{"compound": "C at the Σ7 (321)[-111] symmetric tilt grain boundary in bcc W", "system": "most stable interstitial site, one solute atom per 0.94 nm²", "method": "r2SCAN", "remark": "this method missed its lab check", "solute segregation energy, referenced to an interstitial site in bulk W (negative values favour segregation) [eV]": -2.29}